First-principles data

Crystal  Symmetry  Method  Result
tetragonal Au2 Bi1 Ge2  #139  r2SCAN  5d-projected local density of states at the Fermi level per eV per gold atom 0.097; 4s-projected local density of states at the Fermi level per eV per germanium atom 0.081; 4p-projected local density of states at the Fermi level per eV per germanium atom 0.28; 6s-projected local density of states at the Fermi level per eV per bismuth atom 0.015; 6p-projected local density of states at the Fermi level per eV per bismuth atom 0.62
monoclinic As1 Se4 Sn2  #9  r²SCAN+rVV10  5s-projected local density of states at the Fermi level per eV per tin atom 0.10; 5p-projected local density of states at the Fermi level per eV per tin atom 0.037; 4s-projected local density of states at the Fermi level per eV per arsenic atom 0.014; 4p-projected local density of states at the Fermi level per eV per arsenic atom 0.027; 4p-projected local density of states at the Fermi level per eV per selenium atom 0.12